Calculated properties

Compound	System	Functional	Remark	Se 3d XPS chemical shift relative to the defect-free host [eV]
sphalerite ZnSe	point defect H_i, charge -1, atom: Se with 4 Zn at 2.42 to 2.90 Å, 4.7 Å from the defect	HSE06 ΔSCF on r²SCAN geometries	such values missed their lab check, which had only other elements	-0.68